The etch step *PtF5 + *F → PtF6(g) (the Pt is an adatom, and takes F from the terrace) on Pt(111) bearing 0.9 terrace F per nm² (1.07 nm² cell) was studied in rev-vdW-DF2//r2SCAN+rVV10 (remark: not checked against measurements; its electronic state is in doubt; other bonds change too; the open-shell product is less sure), where its reaction energy (to the separated products) equals 3.20 eV, its desorption energy of the gaseous product equals 3.09 eV and its desorption energy of the gaseous product (from its lowest adsorbed form found) equals 3.08 eV.
scandium-doped AlN, rocksalt phase, doping level 20.8% of cation sites (stress-free, one quasi-random Al38Sc10N48 cell) was studied in HSE06 on r2SCAN+rVV10 geometries (remark: not checked against measurements), where its highest filled level relative to the wurtzite phase's (aligned at the anions) equals 1.10 eV and its lowest empty level relative to the wurtzite phase's (aligned at the anions) equals -0.75 eV.